Computed values

Formula, Space group, Method, Formation energy from the elements [eV per atom]
Sr6SiGeO2, Pmn21, MACE-MPA-0 (machine-learned potential), -1.43